- CsSbCl₆ (space group #148), (0001) biaxial strain, ε = -2.4%: DFT-r2SCAN lattice constant a 9.506 Å, unit cell dimension c 9.083 Å, ρ 3.276 g/cm3, mean nearest-neighbour distance 2.553 Å, min. Cl–1NN distance 2.392 Å, longest Cl–neighbour distance in the first coordination sphere 2.392 Å
- Ba₂CoGa (space group #160), -0.5% strain applied along the [11-20] axis: DFT-r2SCAN lattice constant a 4.297 Å, unit cell dimension c 26.80 Å, ρ 4.708 g/cm3, mean nearest-neighbour distance 2.889 Å, min. Co–1NN distance 2.473 Å, longest Co–neighbour distance in the first coordination sphere 2.481 Å